{"compound": "MoMn2Al", "space_group": "Fm-3m", "system": "(001) in-plane biaxial strain of -4.5%", "method": "PBEsol+SOC", "remark": "doubtful", "total magnetic moment per atom [μB/atom]": 0.53}
{"compound": "Y6CoO12", "space_group": "R-3", "method": "PBEsol", "total magnetic moment per atom [μB/atom]": 0.16}
{"compound": "Co3NiCu8", "space_group": "P-3m1", "method": "WC", "total magnetic moment per atom [μB/atom]": 0.39}
{"compound": "full-Heusler VRu2Si", "method": "LAK", "remark": "not the ground state", "total magnetic moment per atom [μB/atom]": 0.25}
{"compound": "TiCo2Ni", "space_group": "Cmmm", "method": "PBEsol", "total magnetic moment per atom [μB/atom]": 0.40}
{"compound": "Ti4CoAg", "space_group": "P4/mmm", "method": "PBEsol+SOC", "total magnetic moment per atom [μB/atom]": 0.06}
{"compound": "FeCuO", "space_group": "P4/nmm", "method": "PBEsol", "remark": "not the ground state; doubtful", "total magnetic moment per atom [μB/atom]": 1.03}
{"compound": "Hf2TiAl", "space_group": "Fm-3m", "method": "MN12-SX", "total magnetic moment per atom [μB/atom]": 0.74}
{"compound": "CuSiSO2", "space_group": "Pmc21", "system": "at 4 GPa", "method": "r²SCAN+D3(BJ)", "remark": "doubtful: the k-mesh, or the interpolation on it, may be too coarse", "total magnetic moment per atom [μB/atom]": 0.08}
{"compound": "FePtNi2", "space_group": "F222", "method": "TASK", "total magnetic moment per atom [μB/atom]": 1.27}
{"compound": "NaGdSe2", "space_group": "R-3m", "method": "r²SCAN50", "total magnetic moment per atom [μB/atom]": 1.75}
{"compound": "Ba2LaRuO6", "space_group": "P-1", "system": "at 8 GPa", "method": "MS-B86bl", "remark": "not the ground state", "total magnetic moment per atom [μB/atom]": 0.30}
{"compound": "MnRuP4", "space_group": "P2/m", "system": "using the MnRuAs4 cell parameters", "method": "vdW-DF-cx", "total magnetic moment per atom [μB/atom]": 0.17}
{"compound": "Ag2Rh3Zn", "space_group": "P4/mmm", "system": "on the lattice of Ag2Cu3Zn", "method": "r2SCAN", "total magnetic moment per atom [μB/atom]": 0.25}
{"compound": "CoPdCu2N", "space_group": "P4/mmm", "method": "AM05", "total magnetic moment per atom [μB/atom]": 0.28}
{"compound": "ScNi5", "space_group": "Cmmm", "method": "r²SCAN+SOC", "total magnetic moment per atom [μB/atom]": 0.32}